Calculated properties

triclinic Al31Bi2Sb15As16 [P1] | HSEsol | computed E_g^SOC: 0.62 eV | density: 4.31 g/cm^3 | energy relative to competing phases: 50 meV/atom
cubic BiPtSe [P2_13] | DFT (r2SCAN) | density: 11.66 g/cm^3 | energy relative to competing phases: -22 meV/atom | energy of cohesion: 3.89 eV atom⁻¹ | DOS(E_F): 0.47 per eV per atom